r2SCAN+D3(BJ) run on Re2SeTe3 [P-1], sheet, 1 layer finished: energy of cleavage = 0.41 J m-2
GFN1-xTB (tight binding) run on Nb8Al [Fmmm] finished: bulk modulus B = 111 GPa
r2SCAN+D3(BJ) run on Ga3Al3NAs5 [Pm], neutral N-on-Ga antisite (site 1 of 3), 24-atom host supercell finished: average DOS within approximately ±0.4 eV of the Fermi level = 0.073 states/eV per atom
PET-OMAD-S (machine-learned potential) run on CaGaI3 [C2/m] (remark: without LO-TO splitting) finished: highest phonon wavenumber at q = 0 (without LO–TO splitting) = 183 1/cm
BEEF-vdW run on Sr3Ca4Zn [P4/mmm] finished: average DOS within approximately ±0.2 eV of the Fermi level = 1.247 states/eV per atom
r²SCAN run on AgCu8Sn3 [C2], neutral Cu monovacancy (site 3 of 5), vs. pure elements, 48 atoms/cell finished: defect formation energy = 0.21 eV
optB88-vdW run on Ba2CaMnO6 [Fm-3m] finished: average DOS within approximately ±0.4 eV of the Fermi level = 0.589 states/eV per atom, spin polarization P close to the Fermi level = 59.92 %, highest spin magnetic moment among all atomic sites = 1.100 μB
r²SCAN run on AgBiSBr2 [Cmcm], neutral Bi-on-Ag antisite, 30-atom host supercell (remark: doubtful) finished: net magnetic moment of the simulation cell (spin only) = 0.500 μB, highest spin magnetic moment among all atomic sites = 0.172 μB